First-principles data

The (010) surface of Ga2Al3As2Sb3 (Cm) (8.5 Å film) was studied in PBE, where its valence band maximum below the vacuum level equals 4.89 eV.

ZnIn2Te2Se2 (Fmm2) was studied in PBE (remark: doubtful: it includes the strain energy of another functional's geometry), where its ΔE_f equals -0.48 eV atom⁻¹.

Within PBEsol, the (11-20) CuCdS2 surface (P3m1) (3.8 Å thick) is found to have a ⟨d_NN⟩ of 2.223 Å, a geometric slab thickness excluding atomic radii of 2.984 Å and a min. internuclear distance of 2.141 Å.

SnRb2ClI5 (I4mm) was studied in PBEsol, where its highest Γ-point phonon frequency of the simulation cell equals 264.3 1/cm.